Calculated properties

Within ωB97M-V without VV10//ωB97X-D3(BJ), gaseous CuCl(OH2) (name: aquachlorocopper) is found to have a dipole moment of 8.48 D.
gaseous BMe2(AsH3) (name: (arsine)dimethylboron) was studied in ωB97X-D3(BJ) (remark: the neutral has a lower form), where its B-C distance (center to ligand) equals 1.586 Å, its B-As distance equals 1.978 Å, its As-B-C angle equals 117 degrees and its C-B-C angle equals 124 degrees.
dissociative ionization of gas-phase ZrCl3(OSiH3) by electron impact to give ZrCl2(OSiH3)⁺ + Cl + 2e⁻ was studied in PBE0-D3(BJ)//ωB97X-D3(BJ) (remark: not checked against measurements), where its thermochemical threshold energy at 0 K equals 12.21 eV.
N_O in a-InGaZnO4 (O site, pre-defect nearest-neighbor distances 2.06 Å (In), 2.16 Å (Zn), 2.21 Å (In), 2.24 Å (In)) was studied in DD-PBE0 (remark: a learned potential made the glass; not checked against measurements, and a related check on crystals missed; a single hole may be bound too weakly; one site in one model; includes a lasting rearrangement of the glass), where its transition level below conduction band (0/-1) equals 1.45 eV and its transition level above valence band (0/-1) equals 2.06 eV.
Within r²SCAN+rVV10, wurtzite AlN with Dy on 16.7% of the cation sites (stress-free, one quasi-random Al40Dy8N48 cell) is found to have a density of 4.617 g/cm³, an effective polar phonon frequency (perpendicular to c) of 601 cm-1 and an effective polar phonon frequency (along c) of 525 cm-1.
Copper as a solute on the (110) face of tungsten (space group No. 229) (one terrace-adsorbed Cu atom per 8.2 Å of ledge, on an unreconstructed vicinal (5 4 -1) face with ledges along [1-11] and terraces 11.6 Å across) was studied in DFT (PBEsol), where its height above the unrelaxed terrace equals 1.81 Å and its shortest Cu-W distance equals 2.50 Å.
The reaction O-H* + Ru(chd)(CO)3 → O-Ru(CO)3(chd·H)* (Ru(chd)(CO)3 = tricarbonyl(1,3-cyclohexadiene)ruthenium) at a full inhibitor layer of bis(dimethylamino)dimethylsilane (bound by SiMe2(NMe2)2 + H* → SiC4H12N* + C2H7N; 2.1 per nm²), less one molecule per cell, on amorphous SiO2 with 4.1 OH/nm² (A = 1.45 nm², P = 10 Pa) was studied in transition-state theory on ωB97M-V//r²SCAN+rVV10 (remark: not checked against measurements; an unconfirmed saddle; one patch of a glass that a learned potential made; the product can fall back, so it assumes a further step that takes 1 s; the reference layer relaxed to a lower form; the slab has a lower form; with estimated vibrations), where its log10 of the net rate per site in s⁻¹, ignoring competing reactions (150 °C) equals -13.2, its log10 of the net rate per site in s⁻¹, ignoring competing reactions (250 °C) equals -13.7 and its log10 of the net rate per site in s⁻¹, ignoring competing reactions (350 °C) equals -13.9.
Within ωB97X-D3(BJ), the ligand-exchange pathway from Si(CH3)4 + Zn(C2H5)2 to Si(CH2CH3)(CH3)3 + Zn(C2H5)(CH3) in the gas phase is found to have a Si-C distance (new bond in the first product) of 1.88 Å, a Si-C Mayer bond order (new bond in the first product) of 1.07, a Hirshfeld charge on the Si in the first product of 0.38 e, a Zn-C distance (new bond in the second product) of 1.94 Å, a Zn-C Mayer bond order (new bond in the second product) of 1.01 and a Hirshfeld charge on the Zn in the second product of 0.48 e.
Sulfur replacing oxygen (S_O) in monoclinic gallia (most stable configuration of each charge state) was studied in hybrid DFT (HSE06) (remark: not checked against measurements), where its relaxation volume (charge +2, Fermi level at the valence band top) equals 10.9 Å³, its relaxation volume (charge +2, Fermi level at the conduction band bottom) equals 25.7 Å³, its slope of the formation energy with tensile biaxial strain in the (001) plane (charge +2, Fermi level at the valence band top) equals -104 meV/% and its slope of the formation energy with tensile strain under uniaxial stress along [100] (charge +2, Fermi level at the valence band top) equals 37 meV/%.
Within r²SCAN on HSE06 geometries, a vacancy of Mg in MgO (space group Fm-3m) (charge +1, spin 3/2, about C2v symmetry, nucleus: O with 6 Mg at 2.07 to 2.15 Å, 2.95 Å from the atom with the most spin, mean of 4 alike) (remark: HSE06, which gave the structure, may spread the hole too far) is found to have a quadrupole coupling eQVzz/h of ¹⁷O of -0.71 MHz and a net spin on the atom (in its Voronoi cell) of 0.035 electrons.
Within HSE06 ΔSCF on r²SCAN geometries, a Ga atom (with a share of the trapped electrons; neighbours O at 1.85, 1.92 and 1.97 Å; nearest metal Zn at 2.44 Å; 1.44 Å from the defect) at an O vacancy holding one H (charge -1; as H on metal; the missing O was bonded to 3 Ga; nearest metals Ga at 1.4 Å, Zn at 2.0 Å, Ga at 2.3 Å, Zn at 3.0 Å and Ga at 3.2 Å) in amorphous In-Ga-Zn oxide (In:Ga:Zn = 1:2:1) (remark: not checked against measurements; a learned potential made the glass; metals trap two of the electrons, and in HSE06 such forms are almost never as stable as charge +1; without the cell's charged background, about 0.2 eV higher per unit of positive charge) is found to have a core-level Ga 2p binding-energy shift (relative to its element's mean in the defect-free film) of -0.63 eV.
Within scalar-relativistic MP2, a pair of neutral Pt and Pb atoms in vacuum (zero of energy at infinitely separated atoms, lowest electronic state obtained) (remark: not checked against measurements; lacks spin-orbit coupling, which matters here) is found to have an interaction energy (1.2 Å apart) of 160.4 eV, an interaction energy (1.3 Å apart) of 103.6 eV, an interaction energy (1.4 Å apart) of 66.43 eV, an interaction energy (1.5 Å apart) of 41.18 eV, an interaction energy (1.6 Å apart) of 24.20 eV and an interaction energy (1.8 Å apart) of 5.882 eV.
the asymmetric 52.2° grain boundary (5 -11 3)/(-5 -9 7) (Σ31) in fcc Rh was studied in LAK + Landauer transport (remark: the same calculation in r2SCAN missed its lab check), where its specific resistance equals 0.383 fΩ m², its mean electron reflection probability (incident from the (5 -11 3) grain) equals 48.2 %, its mean electron reflection probability (incident from the (-5 -9 7) grain) equals 46.0 % and its Landauer conductance per area equals 1.228 ×10¹⁵ S/m².
Within optB88-vdW//rev-vdW-DF2, surface decomposition of MoOBr2* to MoBr2* + O* on the Si termination of Mo5Si3(110) (remark: this method puts whole depositions too far uphill) is found to have a reaction energy (each species adsorbed separately) of -0.74 eV.
The oxygen-phosphorus pair (O_N–P_Si) in β-silicon nitride (charge q = 0, host site N (CN 3, d(N–Si) = 1.73 Å)) was studied in DFT (r2SCAN) (remark: such values missed their lab check; the frozen core may make Si's shifts 10 to 20% too large), where its initial-state Si 2p binding-energy shift from the perfect crystal (mean over 3 atoms 2.8 Å from the defect's centre) equals 0.12 eV, its initial-state Si 2p binding-energy shift from the perfect crystal (one atom 2.9 Å from the defect's centre) equals 0.14 eV and its initial-state Si 2p binding-energy shift from the perfect crystal (mean over 2 atoms 3.3 Å from the defect's centre) equals -0.02 eV.
a single Ni atom adsorbed on Si(111) with a monolayer of H (one atop each top-layer Si atom) was studied in transition-state theory on PBEsol (remark: the same calculation in r2SCAN+rVV10 missed its lab check on barriers; the adatom is metastable, as it's lower once it enters or rearranges the surface; it lies within the top layers, so is no ordinary adatom; the prefactor is assumed, and may be tenfold off; only a scale, as the barrier is under 3 kT), where its rate per path of hopping in the easiest direction (100 °C) equals 6.3e+11 s⁻¹, its rate per path of hopping in the easiest direction (250 °C) equals 1.8e+12 s⁻¹ and its rate per path of hopping in the easiest direction (400 °C) equals 3.5e+12 s⁻¹.
MoF6 on the Mo/Si-terminated (110) surface of tetragonal MoSi2 was studied in RPBE//rev-vdW-DF2 (remark: the same calculation in rev-vdW-DF2 missed its lab check on binding energies), where its harmonic free energy of adsorption at 10 Pa (200 °C) equals 0.01 eV, its harmonic free energy of adsorption at 10 Pa (300 °C) equals 0.24 eV and its harmonic free energy of adsorption at 10 Pa (400 °C) equals 0.46 eV.
the reaction Ni(tmeda)Cl2* + H* → Ni(tmeda)Cl* + HCl* on Ni(111) (tmeda: tetramethylethylenediamine) was studied in r²SCAN+rVV10//rev-vdW-DF2 (remark: this method puts whole depositions too far uphill), where its reaction energy (each species adsorbed separately) equals 0.89 eV.
Within HSE06 on r²SCAN+rVV10 geometries, Y-Ta co-doped Pbcn Hf0.5Zr0.5O2 (6.25 cat.% Y, 6.25 cat.% Ta) (fully relaxed, single Hf14Zr14Y2Ta2O64 SQS) (remark: not checked against measurements) is found to have an energy relative to the polar Pca21 phase of 12.6 meV per formula unit.
Within DFT (r2SCAN), the asymmetric 43.2° grain boundary (5 -8 4)/(-10 -2 1) (Σ35) in L12 Al3Li is found to have an excess volume per area of 0.44 Å, a shortest Li-Li distance of 2.95 Å, a shortest Li-Al distance of 2.56 Å and a shortest Al-Al distance of 2.55 Å.
β-Ga2O3 (space group C2/m) doped with 1.6×10²¹ cm⁻³ Tl (4.17% substitution on the Ga sublattice) (periodically repeated neutral dopants, site with 6 O neighbors and point symmetry m, r2SCAN lattice constants of the pristine host, no SOC) was studied in HSE06 on r²SCAN geometries (remark: not checked against measurements), where its band velocity relative to the undoped band's (corrected for the array's band folding, conduction band, at the level that one electron per dopant would reach) equals 0.91, its spectral weight kept by the unfolded band (conduction band, at the level that one electron per dopant would reach) equals 74 %, its share of the band on Tl (conduction band, at the level that one electron per dopant would reach) equals 21 % and its share of the band on the replaced atom before doping (conduction band, at the level that one electron per dopant would reach) equals 2.1 %.
The reaction PhSH → SPh* + H* (by S-H scission, with the H going to the surface's N; PhSH = benzenethiol) on TiN (100), bare (supercell area of 1.16 nm²) was studied in r²SCAN+rVV10, where its H-N distance at the transition state (a bond that the reaction forms) equals 1.56 Å, its S-H distance at the transition state (a bond that the reaction breaks) equals 1.50 Å and its lower bound on the transition state's imaginary frequency equals 490 cm-1.
A surface Mo atom (bonded to 2 O, H and 10 Mo; 1.1 Å below the adsorbate-free surface's top heavy atom; one of 3 alike) beside reacted trisilylamine (split into H6NSi3 (on Mo and O) and 3 × H (on Mo)) on p(2×1)-O/Mo(110) (0.5 ML, threefold hollow) (coverage 0.89 × 10¹⁴ cm⁻²) was studied in r²SCAN on r²SCAN+rVV10 geometries (remark: other products may be lower), where its Bader charge of Mo (ground state) equals 0.76 e, its Bader charge of Mo (with the core hole, counting its charge) equals 0.29 e and its range of the initial-state Mo 3d5/2 shifts over the like atoms (highest less lowest) equals 0.12 eV.
Within rev-vdW-DF2 on r²SCAN+rVV10 geometries, one H2O molecule in organosilicate glass (SiCOH) with one methyl group to three Si (modelled as Si30C10O55H30) (at one cell's bottleneck, centred 0.85 Å from the nearest atom of the undisturbed glass, closest contact H to O 1.95 Å) (remark: not checked against measurements; the glass is a bond-switching model; a lower path may be missing) is found to have a barrier to permeation (highest point of the easiest path through the glass, relative to the free gas) of 0.10 eV and a barrier to diffusion (highest point of the easiest path through the glass, relative to the lowest site) of 0.55 eV.